Computed values

| crystal | symmetry | system | functional | remark | log10 of the net-transport (not tracer) diffusivity of Pd in cm²/s at 100 °C (in the basal plane) | log10 of the net-transport (not tracer) diffusivity of Pd in cm²/s at 300 °C (in the basal plane) | log10 of the net-transport (not tracer) diffusivity of Pd in cm²/s at 400 °C (in the basal plane) |
|---|---|---|---|---|---|---|---|
| hexagonal Pd₂Si | P6̄2m, hexagonal | off-stoichiometric, +0.2 at.% Si | RPBE + transition-state theory with r²SCAN vibrations | the same calculation in r2SCAN missed its lab check on diffusion in compounds; the vibrations may not be converged with the k-points; the crystal distorts easily, so it may depend on the cell; may be far off, as the crystal is nearly unstable; a lower path may exist | -21.7 | -16.5 | -15.0 |